Calculated properties

MgCdTe2 in I-42d, (110) surface, 6.9 Å film by GGA-PBEsol → mean distance to the nearest neighbour 2.751 Å, distance between the film's outermost nuclei 4.980 Å, shortest distance between two atoms 2.732 Å
chromium iron boride (CrFeB8) in #10, (110) facet, 7.4 Å film by GGA-PBE (remark: doubtful) → mean distance to the nearest neighbour 1.744 Å, distance between the film's outermost nuclei 5.962 Å, shortest distance between two atoms 1.633 Å
Hf2Pd intermetallic in #139, (100) facet, 6.5 Å film by GGA-PBEsol → mean distance to the nearest neighbour 2.720 Å, distance between the film's outermost nuclei 4.764 Å, shortest distance between two atoms 2.704 Å
orthorhombic germanium(II) selenide, sheet, 4 layers by rVV10 → mean distance to the nearest neighbour 2.606 Å, height between the outermost atoms 19.54 Å, mean spacing of the layers 5.628 Å
LuTe (lutetium monotelluride) in #194, (10-10) facet, 10.4 Å film by GGA-PBEsol → mean distance to the nearest neighbour 2.919 Å, distance between the film's outermost nuclei 9.260 Å, shortest distance between two atoms 2.866 Å
NbSi3C4 in #160, (11-20) facet, 6.3 Å film by r²SCAN → mean distance to the nearest neighbour 1.841 Å, distance between the film's outermost nuclei 4.877 Å, shortest distance between two atoms 1.777 Å
palladium nickel germanide (PdNiGe2) in #26, (010) facet, 6.0 Å film by GGA-PBEsol → mean distance to the nearest neighbour 2.410 Å, distance between the film's outermost nuclei 4.735 Å, shortest distance between two atoms 2.397 Å
HfO2 in P42/nmc, (100) surface, 7.1 Å film by GGA-PBEsol (remark: doubtful) → mean distance to the nearest neighbour 1.995 Å, shortest distance between two atoms 1.980 Å
ThCo2Sn2 in P4/nmm, (100) surface, 6.6 Å film by GGA-PBEsol → mean distance to the nearest neighbour 2.553 Å, distance between the film's outermost nuclei 4.846 Å, shortest distance between two atoms 2.384 Å
NiCu4 in R-3m, (10-11) surface, 6.5 Å film by GGA-PBEsol → mean distance to the nearest neighbour 2.433 Å, distance between the film's outermost nuclei 5.732 Å, shortest distance between two atoms 2.397 Å
IrO2 (iridium(IV) oxide) in #136, (001) facet, 7.9 Å film by GGA-PBEsol → mean distance to the nearest neighbour 1.925 Å, distance between the film's outermost nuclei 6.342 Å, shortest distance between two atoms 1.891 Å
eta-AuSn4 in #68, (001) facet, 9.8 Å film by GGA-PBE → mean distance to the nearest neighbour 2.827 Å, distance between the film's outermost nuclei 8.848 Å, shortest distance between two atoms 2.769 Å
zirconium niobium molybdenum carbide (Zr2NbMoC4) in #12, (010) facet, 6.4 Å film by GGA-PBE → mean distance to the nearest neighbour 2.104 Å, distance between the film's outermost nuclei 4.771 Å, shortest distance between two atoms 2.010 Å
LaYSc2O6 in Cm, (010) surface, 3.5 Å film by GGA-PBEsol → mean distance to the nearest neighbour 2.014 Å, distance between the film's outermost nuclei 2.839 Å, shortest distance between two atoms 1.933 Å
LiGaCl4 (lithium tetrachlorogallate) in #12, sheet, 2 layers by PBE+D3(BJ) → mean distance to the nearest neighbour 2.382 Å, height between the outermost atoms 8.644 Å, mean spacing of the layers 5.845 Å
Mg5ZnO6 in P31m, (10-10) surface, 5.0 Å film by GGA-PBE → mean distance to the nearest neighbour 1.933 Å, distance between the film's outermost nuclei 3.331 Å, shortest distance between two atoms 1.909 Å
scandium aluminum nitride (ScAlN2) in #123, (110) facet, 6.4 Å film by LDA → mean distance to the nearest neighbour 2.047 Å, distance between the film's outermost nuclei 4.350 Å, shortest distance between two atoms 1.941 Å
In4AlP4Sb in Cm, (010) surface, 4.2 Å film by GGA-PBE → mean distance to the nearest neighbour 2.475 Å, distance between the film's outermost nuclei 3.420 Å, shortest distance between two atoms 2.305 Å
Hf3TiC2N2 in P4mm, (110) surface, 11.4 Å film by GGA-PBE → mean distance to the nearest neighbour 2.168 Å, distance between the film's outermost nuclei 9.318 Å, shortest distance between two atoms 2.023 Å
GaAlNAs in #160, (11-20) facet, 3.6 Å film by GGA-PBE → mean distance to the nearest neighbour 1.983 Å, distance between the film's outermost nuclei 2.859 Å, shortest distance between two atoms 1.824 Å
barium iridium phosphide (BaIr2P2) in #139, (101) facet, 11.3 Å film by GGA-PBEsol → mean distance to the nearest neighbour 2.490 Å, distance between the film's outermost nuclei 10.47 Å, shortest distance between two atoms 2.227 Å
TaAl intermetallic in #166, (10-10) facet, 5.9 Å film by GGA-PBE → mean distance to the nearest neighbour 2.743 Å, distance between the film's outermost nuclei 4.550 Å, shortest distance between two atoms 2.732 Å
NbSSe in #186, sheet, 2 layers by PBE+D3(BJ) → mean distance to the nearest neighbour 2.509 Å, height between the outermost atoms 9.230 Å, mean spacing of the layers 5.980 Å
β-TaNO, (001) facet, 5.1 Å film by LDA → mean distance to the nearest neighbour 1.929 Å, distance between the film's outermost nuclei 4.588 Å, shortest distance between two atoms 1.899 Å